First-principles data

We ran r²SCAN+rVV10 on a single nitrogen adatom supported on monolayer HfS2 in the 1T phase (remark: not checked against measurements; may depend on the cell and k-mesh; one such structure, met by chance) and found that its adsorption energy relative to the gas-phase atom after incorporation into or restructuring of the surface is -2.945 eV.

When an individual nickel atom adsorbed on the (111) surface of gold under an equibiaxial compressive strain of 3% is calculated with r²SCAN+rVV10 (remark: this method missed its lab check on metal adatoms; probably depends on the cell's size; one such structure, met by chance), the adsorption energy relative to the gas-phase atom after incorporation into or restructuring of the surface is -3.112 eV.

We ran DFT (PBEsol) on a single V adatom on Rh(110) (remark: the same calculation in r2SCAN+rVV10 missed its lab check on metal adatoms; functionals disagree on its spin; one such structure, met by chance) and found that its adsorption energy relative to the gas-phase atom after incorporation into or restructuring of the surface is -6.811 eV.

When a single Hf adatom at an A step (with a square microfacet) of Pd(111) is calculated with DFT (PBEsol) (remark: the same calculation in r2SCAN+rVV10 missed its lab check on metal adatoms; one such structure, met by chance), the adsorption energy relative to the gas-phase atom after incorporation into or restructuring of the surface is -10.095 eV.